DFT results

- Ga5NAs3P (R3m): HSE06 calculated band gap Eg 0.00 eV
- Sr4PbSeI2 (P2/m), lattice parameters set to Ba4PbSeI2 values: HSE06 calculated band gap Eg 0.26 eV
- CdCu4S5 (I-4), on the lattice of MnCu4S5: LDA calculated band gap Eg 0.00 eV
- Au4Si2TeSe5 (Cm): OFR2 (remark: doubtful: the gap is so narrow that the bands may be crossed or inverted) calculated band gap Eg 0.07 eV